First-principles data

r2SCAN+rVV10 predicts that a single Ru adatom on Mo(110) with W in a quarter of its top layer (remark: the added element's arrangement is assumed) has a shortest distance to an Mo atom at the transition state of the lowest-barrier hop of 2.31 Å, an elevation above the unadsorbed surface's outermost atom at the activated state of the easiest hop of 1.79 Å, a Bader charge at the saddle point of the lowest-barrier hop of -0.54 e and a Hirshfeld spin moment (absolute value) of the diffusing adatom at the top of the lowest hopping barrier of 0.00 μ_B.